{"formula": "SnNb4C2P", "sg": "P-6m2", "xc": "PBEsol", "K_0 [GPa]": 200}
{"formula": "Ga4In2As3Sb3", "sg": "P3m1", "xc": "PBEsol", "K_0 [GPa]": 55}
{"formula": "PtCaH2", "sg": "R-3m", "xc": "PET-MAD-S 1.6 (machine-learned potential)", "K_0 [GPa]": 56}
{"formula": "NbHf3N4", "sg": "P-6m2", "xc": "MACE-MPA-0 (machine-learned potential)", "K_0 [GPa]": 290}